Simulation summary

Calculations on vanadium replacing tantalum in TaMoN (space group No. 129) (1 in 8) with r2SCAN+SOC (remark: doubtful: it includes the strain energy of another functional's geometry) yield a substitution energy of 0.42 eV. With SevenNet-0 (machine-learned potential), we obtain for phosphorus replacing germanium (P_Ge) in PdGeS (space group No. 29) (1 in 8) a substitution energy of 0.10 eV. Calculations on cadmium replacing copper (Cd_Cu) in RbCu4Se3 (space group No. 123) (1 in 16) with r2SCAN yield a substitution energy of -0.42 eV. With PBEsol, we obtain for tantalum replacing zirconium (Ta_Zr) in Hf3Zr3VBi2 (space group No. 157) (1 in 9) a substitution energy of 1.41 eV. With PET-MAD-S 1.6 (machine-learned potential), we obtain for bismuth replacing tin (Bi_Sn) (5-fold site) in SrRh2Sn2 (space group No. 67) (1 in 12) a substitution energy of 0.58 eV. With PET-OMat-S (machine-learned potential), we obtain for niobium replacing copper (Nb_Cu) in Cu3AsS4 (space group No. 215) (1 in 12) a substitution energy of -1.18 eV. Calculations on iron replacing nickel (Fe_Ni) in D019 Ni3In (1 in 18) with SOGGA (remark: doubtful: it includes the strain energy of another functional's geometry) yield a substitution energy of 0.25 eV. Calculations on antimony replacing sulfur (Sb_S) (next to 2 Ac, 1 La and 3 Rb) in Rb2AcLaS4 (space group No. 10) (1 in 16) with PBEsol yield a substitution energy of 3.88 eV. Calculations on iodine replacing selenium (I_Se) (3-fold site) in a sheet of Bi2Sb2Se3Te3 (1 in 6) with LAK (remark: doubtful: it includes the strain energy of another functional's geometry) yield a substitution energy of -0.05 eV. With PBEsol, we obtain for Pb substituting for Sn (site 2 of 3) in CaNb6Sn6 (space group P6/mmm) (1 in 18) a substitution energy of 0.66 eV. With PET-MAD-S 1.6 (machine-learned potential), we obtain for cadmium replacing calcium (Cd_Ca) in CaPtSiGe2 (space group No. 107) (1 in 5) a substitution energy of 3.34 eV. With PET-OMAD-S+D3(BJ) (machine-learned potential), we obtain for silver replacing copper (Ag_Cu) in chalcopyrite CuInSe2 (1 in 10) a substitution energy of 0.24 eV. Calculations on V substituting for Mo in MoPt2Si3 (space group Pmc21) (1 in 4) with vdW-DF-cx (remark: doubtful: it includes the strain energy of another functional's geometry) yield a substitution energy of -0.03 eV. With PET-OMAD-S (machine-learned potential), we obtain for zinc replacing silicon (Zn_Si) in Y2Pd5Si2 (space group No. 123) (1 in 8) a substitution energy of 1.13 eV. Calculations on magnesium replacing indium (Mg_In) in Ti2In (space group No. 63) (1 in 12) with r2SCAN+SOC (remark: doubtful: it includes the strain energy of another functional's geometry) yield a substitution energy of 1.15 eV. With PBEsol, we obtain for S substituting for O (site 1 of 4) in KLa2TaO6 (space group C2/m) (1 in 24) a substitution energy of 4.10 eV. Calculations on tin replacing platinum (Sn_Pt) in Pt3In7 (space group No. 229) (1 in 12) with PBEsol yield a substitution energy of 2.27 eV. Calculations on nitrogen replacing oxygen (N_O) in Ba2CdPoO6 (space group No. 225) (1 in 24) with PBEsol+D3(BJ) (remark: doubtful: it includes the strain energy of another functional's geometry) yield a substitution energy of 4.43 eV. With PBEsol, we obtain for niobium replacing tungsten (Nb_W) in V3W (space group No. 123) (1 in 8) a substitution energy of 0.42 eV. Calculations on indium replacing molybdenum (In_Mo) (site 4 of 4) in ordered MoS1.75Te0.25 (space group No. 156) (1 in 12) with r2SCAN+rVV10 yield a substitution energy of 3.74 eV. With r2SCAN, we obtain for germanium replacing gallium (Ge_Ga) in ScPtGa (space group No. 157) (1 in 9) a substitution energy of 0.00 eV. Calculations on palladium replacing platinum (Pd_Pt) (8-fold site) in Pt2Te (space group No. 12) (1 in 24) with r2SCAN yield a substitution energy of -0.16 eV. With r2SCAN, we obtain for calcium replacing strontium (Ca_Sr) in CrB-type SrGe (1 in 16) a substitution energy of 0.04 eV. Calculations on molybdenum replacing tungsten (Mo_W) in TaWSe4 (space group No. 187) (1 in 4) with PBEsol (remark: doubtful: it includes the strain energy of another functional's geometry) yield a substitution energy of -0.39 eV.